formula, space group, theory, remark, result, experiment
ordered Mg0.75Cd0.25O, Pmn2_1, HSE, -, calculated smallest direct gap 3.84 eV; calculated SOC-corrected band gap 3.72 eV, -
Ag2In2TeSe3, C2, HSE, -, calculated smallest direct gap 0.93 eV; calculated SOC-corrected band gap 0.82 eV, -
Sr3Ga2P4, C2/c, HSE, -, calculated smallest direct gap 1.87 eV, -
dysprosium orthoaluminate perovskite, -, HSE, 4f levels left out, calculated smallest direct gap 7.46 eV; calculated SOC-corrected band gap 7.39 eV, -
Ag2HgGeTe2Se2, C2, HSE, -, calculated smallest direct gap 0.56 eV, -
Cu2InGaTe2Se2, C2, HSE, -, calculated smallest direct gap 0.98 eV, -
dimagnesium silicate (Mg2SiO4), Fd-3m, r2SCAN0, -, calculated smallest direct gap 8.54 eV; density ρ 3.63 g/cm3; energy above the convex hull of competing phases 52 meV per atom, "density = 3.56 g/cm³ (spinel, 298 K); Mg2SiO4 (forsterite, Pnma): band gap = 7.8 eV"
SrBi2Te4, R-3m, HSE, -, calculated smallest direct gap 1.12 eV, -
MgSnAsP, I212121, HSE06+D3, -, calculated smallest direct gap 1.91 eV; calculated SOC-corrected band gap 1.85 eV; density ρ 4.11 g/cm3; energy above the convex hull of competing phases 40 meV per atom, -
Al2CTe, I-42d, r2SCANh, -, calculated smallest direct gap 1.55 eV; calculated SOC-corrected band gap 1.43 eV; density ρ 4.33 g/cm3; energy above the convex hull of competing phases 106 meV per atom, -
Ca2In2O5, Ima2, HSE, -, calculated smallest direct gap 2.38 eV, -
BiScSe3, P2_1/m, HSE, -, calculated smallest direct gap 1.90 eV; calculated SOC-corrected band gap 0.81 eV, -